According to GGA-PBEsol, Y3Al (space group Pm-3m) has a shear modulus G of 35 GPa and a Young's modulus of elasticity of 87 GPa.
At the r2SCAN+rVV10 level, GdAg8Cd3InSn3Te12S4 (space group Pm) shows a D_calc of 5.81 g/cm3, an energy relative to competing phases of 112 meV/atom and an atomization energy per atom of 3.13 eV per atom.
According to r²SCAN, ScAlZr2N2 (space group P63/mmc) has a D_calc of 5.31 g/cm3, an energy relative to competing phases of 87 meV/atom, an atomization energy per atom of 6.26 eV per atom and a density of states at the Fermi energy of 0.45 per eV per atom.
At the r²SCAN level, LuPtAl (space group Pnma) shows a root mean square Fermi velocity of 5.33 10⁵ m/s, a plasma frequency along the a axis of 4.26 eV, a plasma frequency along the b axis of 4.21 eV and a plasma frequency along the c axis of 3.17 eV.
At the r²SCAN level, MnAl (space group C2/m) shows a magnetic moment per atom of 0.00 μB/atom.
At the r²SCAN level, Rb2Si4O9 (space group P63/m) shows a hole self-trapping energy of 0.66 eV and an ε_STH − ε_VBM of 2.13 eV.
At the QSGW with the vertex level, GeSi5 (space group C2) shows an Eg (QSGW with vertex corrections) of 2.13 eV and a minimum direct band gap from QSGW with vertex corrections of 2.57 eV.
At the HSE06 level, CsDyO2 (space group P63/mmc) shows a D_calc of 7.39 g/cm3 and an energy relative to competing phases of -21 meV/atom.